- clean (10-10) surface of GaN following HBr adsorption to a coverage of 2.0 molecules/nm², 0.99 nm² surface cell: r2SCAN+rVV10 (remark: from a provisional projection) average H–N ICOHP of added H bonded to 1 N -8.60 eV, ICOBI-derived mean bond order of H–N bonds formed by added H having 1 N in the first coordination shell 0.83
- H-adsorbed β-Si₃N₄(0001) (rearranged, initially bare, 9.3 atoms/nm²), 1.50 nm² surface cell: r2SCAN+rVV10 (remark: a rebuilt layer, which a real surface needn't reach; from a provisional projection) average H–N ICOHP of added H bonded to 1 N -8.71 eV, ICOBI-derived mean bond order of H–N bonds formed by added H having 1 N in the first coordination shell 0.86